Calculated properties

Formula; Symmetry; Method; Remark; Volume [Å³/atom]
CN5Ta6; P-6m2; r2SCAN+SOC; -; 10.9
Se2Te; Fdd2; PET-OMat-S (machine-learned potential); doubtful: it relaxed to a cell whose proportions differ from the given one's by over 8%; 30.5
SeTi3; R-3c; DFT (LDA); -; 17.6
YNiZn4; R3m; WC; -; 15.3